When AlAs$_{3}$GaIn$_{2}$P [No. 8] is calculated with GGA-PBEsol, the cell volume per atom is 24.6 Å3/atom. When KLiSe [P4/nmm] is calculated with B3LYP+D4, the theoretical largest energy gap near the Fermi level is 4.102 eV and the theoretical gap between the highest occupied and lowest unoccupied levels is 4.102 eV. When AsGa$_{3}$N$_{2}$ [No. 44] is calculated with GGA-PBEsol, the N(E) within ~0.2 eV of E$_{F}$ is 0.055 states/eV per atom. When a neutral Sc antisite on the Se site (ScSe) (next to 2 Sc and 2 Zr) in As$_{2}$Sc$_{2}$Se$_{2}$Zr [No. 47] (relative to the pure elements, supercell of 28 atoms) is calculated with LDA, the E$_{f}$ is -0.92 eV. When the (10-10) ordered Zr$_{0.5}$Hf$_{0.5}$C surface [No. 166] (film 5.7 angstroms in thickness) is calculated with LDA (remark: doubtful: it includes the strain energy of another functional's geometry), the E$_{surf}$ is 4.07 J/m2. We ran optB88-vdW on a two-dimensional structure of ordered W$_{0.5}$Mo$_{0.5}$Te$_{2}$ [No. 8] (1L nanosheet) (remark: doubtful: it includes the strain energy of another functional's geometry) and found that its E$_{f}$ is -0.01 eV/atom. We ran GGA-PBEsol on B$_{6}$Eu [No. 221] and found that its largest on-site spin moment is 6.646 μB. We ran MACE-MPA-0 (machine-learned potential) on a neutral missing Pt atom (VPt) in tetragonal Pt$_{2}$Si (Si-rich limit, 24-atom supercell) (remark: doubtful) and found that its E$_{f}$ is 0.44 eV. When a two-dimensional structure of BiSbSeTe$_{2}$ [No. 160] (3 monolayers) is calculated with HSE, the theoretical electronic band gap is 0.51 eV. We ran LDA on ZrTiN2 [R-3m] and found that its cell volume per atom is 10.3 Å3/atom. When a (111) film of Cd (about 13 Å thick, with Sb for the outermost Cd) is calculated with PW91 (remark: doubtful), the N(E) within ~0.2 eV of E$_{F}$ is 0.443 states/eV per atom. When the (111) surface of L12 MnNi3 [Pm-3m] (8.1 Å film) is calculated with GGA-PBEsol, the N(E) within ~0.2 eV of E$_{F}$ is 1.215 states/eV per atom, the spin polarisation of the electronic states near the Fermi level is -14.23 % and the largest on-site spin moment is 3.519 μB.